MACE-MPA-0 (machine-learned potential) gives MgAl3 (Cmmm) (+3% biaxial (001) strain at constant perpendicular cell length) a total energy per atom referenced to zero strain of 14.45 meV per atom and an avg. in-plane stress (+ = tension) of 3.883 GPa. MACE-MPA-0 (machine-learned potential) predicts that NaAg4Br5 (C2/m) (+2.4% biaxial strain in the (001) plane) has a total energy per atom referenced to zero strain of 3.304 meV per atom and an avg. in-plane stress (+ = tension) of 0.802 GPa.